Calculated properties

α-lithium boron nitride was studied in G0W0@r2SCAN, where its calculated excess of the least direct gap over the band gap by G0W0, before the exciton equals 0.54 eV.